1. V_O close to the interface in SiO$_2$/Si(001) model 2, 1.4 Å into the Si from interface 1, total charge 0, reaction: Si-Si + H2 → Si-H + H-Si: RPBE (remark: one path at one site in one model; may include a change elsewhere in the stack; not checked against measurements) TS energy referenced to the separated reactants, neutral site and gas-phase H$_2$ 2.44 eV, relative energy of the final state (zero: separated neutral site and H$_2$ gas molecule) 0.76 eV
2. w-AlN, Sb atom occupying a N lattice site ($\mathrm{Sb_{N}}$), charge-state-specific ground-state geometry: r²SCAN (remark: not checked against measurements) relaxation volume ΔV$_{rel}$ of the +1 charge state, Fermi energy at the valence band edge 22.9 Å3, defect relaxation volume in charge state +1 at E$_F$ = E$_{CBM}$ 29.6 Å3, dE_f/dε_∥ ((001) biaxial strain, tension positive, charge state +1, E$_F$ = E$_{VBM}$) -465 meV/%, slope of defect formation energy vs. tensile strain, uniaxial stress along [100], charge +1, Fermi level at the valence band edge -166 meV/%
3. Al self-interstitial diffusion along the Σ5(310)[001] symmetric tilt grain boundary of CsCl-type NiAl: PBEsol (remark: not checked against measurements; a path might leave an antisite behind; may depend on the cell's width) ΔE$_m$ ([1-30]) 2.58 eV
4. the 180° domain wall on (100) in polar orthorhombic (Pca21) HfO2, with the tetragonal pattern kept and the polar layers in register, strained across the polar axis by +1.5% along a and 0% along b: LDA on r2SCAN+rVV10 geometries (remark: not checked against measurements) domain wall energy 273.9 mJ/m², E$_m$ of the whole wall for one step, with O retained in its cation tetrahedron 133.4 mJ/m²
5. CNC(CH3)(O)NC on Ni(111): RPBE//rev-vdW-DF2 (remark: the same calculation in rev-vdW-DF2 missed its lab check) formation energy relative to CH$_4$(g), NH$_3$(g), H$_2$O(g) and H$_2$(g) 8.47 eV
6. amorphous InGaZnO4 with 6.9 OH per nm², reaction OH* + N2H4 → NHNH2* + H2O (surface group's replacement), 1.16 nm² cell: r2SCAN+rVV10 (remark: one patch of a glass that a learned potential made) vibrational zero-point contribution to the energy barrier from the adsorbed state -0.15 eV, zero-point vibrational energy (ZPVE) correction to the transition state energy with respect to the isolated reactants -0.03 eV, ΔZPE of adsorption prior to reaction 0.11 eV, ZPE contribution to ΔE$_{rxn}$ (separated products relative to separated reactants) -0.03 eV
7. Te-site Si in free-standing 2H-MoTe$_2$ single layer: HSE06 lowest-energy charge state for a mid-gap Fermi level 0.00 e, highest thermodynamically stable charge state 0.00 e, lower end of the range of stable charges -1 e
8. an extra H atom in amorphous Ti35Al15N50, mean over cells, most stable site half filled in equilibrium with ideal H2 gas: PBEsol on rescaled r2SCAN geometries (remark: not checked against measurements; a learned potential made the glass) gas pressure at 25 °C as log₁₀(p/bar) -15.0, gas pressure at 100 °C as log₁₀(p/bar) -10.6, gas pressure at 400 °C as log₁₀(p/bar) -2.7
9. O2 adsorbed on Rh(111) precovered with 6.0 O per nm², 1.01 nm² cell: rev-vdW-DF2 (remark: this method missed its lab check on clean surfaces; an adsorbed state may be short-lived) ΔE$_{ads}$ relative to the clean surface (positive = weaker adsorption) 0.35 eV
10. amorphous Ta$_2$O$_5$ surface with an OH density of 4.7 nm⁻², tricarbonyl(trimethylenemethane)ruthenium adsorbed, lateral cell area: 1.27 nm²: rev-vdW-DF2//r2SCAN+rVV10 (remark: not checked against measurements; one patch of a glass that a learned potential made; the slab has a lower form) molecular adsorption energy (negative if bound) -0.75 eV
11. acid ionization [Pt(OH)$_4$(H$_2$O)$_2$](aq) ⇌ H⁺(aq) + [Pt(OH)$_5$(H$_2$O)]⁻(aq): LC-ωPBE-D3(BJ)/SMD//B3LYP-D4 with no outer waters and a literature proton hydration energy (remark: the same calculation in ωB97M-V/SMD missed its lab check; the method's mean absolute error on like measurements is 4.1 log units) dissociation constant (pKa, 25 °C) 6.3
12. aqueous cleavage of the B-O bond of [B(OH)2F-OSiH3]⁻ (a cluster model of borosilicate glass) by acid hydrolysis with H3O⁺, 3 more waters included explicitly, 1 mol dm⁻³ etchant, proceeds dissociatively: ωB97M-V/C-PCM//B3LYP-D4 (remark: this method missed its lab check) overall free-energy barrier ΔG‡ (25 °C, largest climb from the reactants or any earlier minimum) 30.0 kJ mol⁻¹, log10(k$_{Eyring}$/s⁻¹) per bond at 25 °C with 1 mol/L etchant 7.5
13. uncovered W(110) vs. NH$_2$/NH-terminated amorphous Si$_3$N$_4$ (4.3 and 4.3 per nm² respectively), initial uptake of HfI4 after the inhibitor acetylacetone (enol) (100 Pa; a full layer wherever it stays), 10 Pa precursor partial pressure: transition-state theory on r2SCAN+rVV10 (no better than guessing on published processes) (remark: this method missed its lab check on sticking probabilities; first steps on ideal surfaces, not a film's selectivity; one patch of a glass that a learned potential made; the limits are for a further step that takes 1 s or no time; the slab has a lower form; this approach missed its lab check on selectivity; uptake on Si3N4 may be too high) lower limit of log10 of the uptake-rate ratio W(110)/Si$_3$N$_4$ at 250 °C -16.7, lower limit of log10 of the uptake-rate ratio W(110)/Si$_3$N$_4$ at 350 °C -16.8, maximum log10 ratio of uptake rates, W(110) over Si$_3$N$_4$, at 250 °C (upper bound) -15.5, maximum log10 ratio of uptake rates, W(110) over Si$_3$N$_4$, at 350 °C (upper bound) -13.9
14. Si(111), with one Br on each top Si atom, etch step (*Si)3SiBr + HF(g) → (*Si)3SiF + HBr(g) (HF replacing Br), 1.15 nm² cell: transition-state theory on r2SCAN+rVV10 (remark: this method missed its lab check on barriers; a higher saddle may lie on the way) decadic logarithm of the barrier-crossing frequency per vacant site in s⁻¹ from the gas at 1 Torr and 25 °C -21.4, decadic logarithm of the barrier-crossing frequency per vacant site in s⁻¹ from the gas at 1 Torr and 250 °C -11.2, decadic logarithm of the barrier-crossing frequency per vacant site in s⁻¹ from the gas at 1 Torr and 600 °C -5.6, log10 of the forward rate constant (s⁻¹) at 25 °C, starting from the adsorbed reactant -16.1, log10 of the forward rate constant (s⁻¹) at 250 °C, starting from the adsorbed reactant -4.6
15. P21/c monoclinic phase of Hf$_{0.5}$Zr$_{0.5}$O$_2$ with Lu dopants on 3.12% of cation sites and Ta co-dopants on 3.12%, zero stress, one Hf$_{15}$Zr$_{15}$LuTaO$_{64}$ special quasirandom structure (SQS): HSE06 on r2SCAN+rVV10 geometries (remark: not checked against measurements) calculated band gap (counting any defect levels) 5.21 eV
16. Mo(110), with half a layer of O in threefold hollows (2×1), reaction HfCl4 → HfCl3* + Cl*, 1.12 nm² cell: rev-vdW-DF2//r2SCAN+rVV10 (remark: not checked against measurements) ΔE$_r$ for forming the adsorbed products from the non-interacting reactants -2.34 eV
17. oxygen vacancy (V_O) close to the interface between amorphous Al$_2$O$_3$ and amorphous In$_3$GaZn$_2$O$_8$, 0.4 Å into the amorphous Al2O3 from interface 2, total charge +2, reaction: H in the O vacancy + H on a nearby anion → the vacancy + H2: HSE06 + transition-state theory with a kT/h prefactor (remark: one path at one site in one model; not checked against measurements) log10 of the zero-point-energy-corrected forward reaction frequency in Hz (s⁻¹) at 125 °C 4.4, log10 of the zero-point-energy-corrected forward reaction frequency in Hz (s⁻¹) at 400 °C 8.1, log10 k_−1 (k_−1 in s⁻¹, reverse step, ZPE-corrected) at 125 °C 9.4, log10 k_−1 (k_−1 in s⁻¹, reverse step, ZPE-corrected) at 400 °C 11.1
18. aqueous conversion of [CeBr(H2O)8]²⁺ (tricapped trigonal prismatic, doublet) to [CeBr(H2O)6]²⁺ (pentagonal bipyramidal, doublet), water in the balanced reaction taken as liquid: ωB97M-V/SMD//B3LYP-D4 with no outer waters (remark: not checked against measurements) Gibbs energy change under standard-state conditions at 25 °C 19.7 kJ mol⁻¹
19. the gas-phase dissociative ionization e⁻ + Ge(NH2) → Ge + NH2⁺ + 2 e⁻: CCSD(T)//ωB97X-D3(BJ) (remark: not checked against measurements; an atom's spin-orbit lowering may be too small) thermochemical threshold at 0 K 14.74 eV
20. hexagonal GaN (No. 186), Mg_Ga at the (0001) I2 stacking fault, net charge -1 e: r²SCAN (remark: not checked against measurements) dopant segregation energy at the site closest to the fault plane, taken from the side of the polar fault with the lower dopant energy, negative values meaning segregation is favored 0.141 eV, dopant segregation energy at the most favorable site near the fault, taken from the side of the polar fault with the lower dopant energy, negative values meaning segregation is favored 0.057 eV
21. solid phase of SbCl$_5$, molecular crystal, space group C2221: rev-vdW-DF2 (remark: this method missed its lab check on differences between like compounds; this functional's sublimation energies depend on the pseudopotentials) ΔE$_{sub}$ (static, no vibrations) 62.0 kJ mol⁻¹, heat of sublimation at 298 K 57.1 kJ mol⁻¹, cohesive energy of the crystal relative to unrelaxed molecules 62.2 kJ mol⁻¹, monomer relaxation energy E(optimized) − E(crystal geometry) -0.2 kJ mol⁻¹
22. m-phase ZrO$_2$ (P21/c) with a germanium content of 6.25% of all cations, in-plane lattice fixed to the polar phase's (001) plane at +3% biaxial strain, most stable orientation of this phase, one Zr$_{30}$Ge$_2$O$_{64}$ special quasirandom structure: r2SCAN+rVV10 effective coordination number of germanium 5.0, average length of bonds to Ge 1.894 Å, effective coordination number of zirconium 6.4, average length of bonds to Zr 2.137 Å, effective coordination number of oxygen 3.2, average length of bonds to O 2.120 Å
23. body-centered cubic Nb, r2SCAN-relaxed structure: r²SCAN ⟨v$_F$⟩ 6.94 ×10⁵ m/s
24. gas-phase dissociative electron attachment e⁻ + SnMe3(O2CH) → SnMe3⁻ + O2CH: r2SCAN-D4//ωB97X-D3(BJ) (remark: not checked against measurements) thermochemical threshold at 0 K 2.42 eV